Calculated properties

## gold aluminum telluride (AuAlTe2) in R3m, (11-20) surface plane, t_film = 6.7 Å
vdW-DF-cx results
remark: doubtful: it includes the strain energy of another functional's geometry
surface energy: 0.25 J/m^2

## L12 Zr3Al
GGA-PBEsol results
remark: doubtful: it includes the strain energy of another functional's geometry
heat of formation: -0.31 eV/atom

## scandium aluminum nitride (Sc3Al2N5) in C2/m, (100) surface plane, t_film = 17.6 Å
GGA-PBEsol results
E_vac − E_VBM: 4.07 eV

## LaRu2P2 in I4/mmm, neutral P vacancy, 25-atom cell, from the pure elements
PET-OMAD-S (machine-learned potential) results
E_f: 3.83 eV

## AgCuAl6 in Pmmm, Zn substituting for Cu, 1 in 4
vdW-DF results
remark: doubtful
electronic density of states near the Fermi level (within about 0.4 eV): 0.299 states/eV per atom

## magnesium zinc oxide (MgZnO2) in P3m1, (11-20) surface plane, t_film = 8.2 Å
GGA-PBE results
mean distance to the closest neighbouring atom: 1.942 angstrom
slab thickness between the outermost nuclei: 6.627 angstrom
shortest nearest-neighbor distance: 1.885 angstrom

## NaLiH2 in P4/mmm
HSE06@PBE results
theoretical bandgap energy: 4.71 eV

## palladium nickel silicide (PdNiSi2) in P21/m
PET-OMat-S (machine-learned potential) results
average volume per atom: 13.6 Å3/atom

## magnesium platinum mercury silicide (MgPtHgSi) in P63mc
LDA results
electronic density of states near the Fermi level (within about 0.4 eV): 0.351 states/eV per atom

## beta-Si3N4 (0001), t_film = 4.4 Å
GGA-PBE results
electron affinity: 4.56 eV
expt.: Si3N4 (amorphous): electron affinity 2 eV

## BN in P-6m2, neutral B monovacancy (VB) (site 2 of 2), 36-atom cell, B-rich growth conditions
LDA results
remark: doubtful: it includes the strain energy of another functional's geometry
E_f: 10.39 eV

## titanium hydride (TiH2), (110) slab, roughly 8 angstroms thick
GGA-PBE results
work function Φ: 3.17 eV

## MoFe3 in P63/mmc, (0001) surface, 6.1 Å film
GGA-PBEsol results
electronic density of states near the Fermi level (within about 0.2 eV): 1.375 states/eV per atom
spin polarization near E_F: -8.86 %
highest spin magnetic moment among all atomic sites: 1.704 μ_B

## GaAlAsSb (11-20) in P3m1, t_film = 8.3 Å
HSE results
theoretical bandgap energy: 1.63 eV

## Hf2CN in P-1, Mo atom occupying a Hf lattice site (MoHf) (next to 2 C and 4 N), site fraction 1/16
LDA results
electronic density of states near the Fermi level (within about 0.4 eV): 0.221 states/eV per atom

## W2MoTe4Se2, two-dimensional structure
r²SCAN results
heat of formation: -0.30 eV/atom